Computed values

Task: estimate the r²SCAN result for Br substituting for Se (next to 3 W) in TaWS2Se2 (space group R3m) (1 in 8) (remark: doubtful: it includes the strain energy of another functional's geometry).
Answer: energy of substitution 1.02 eV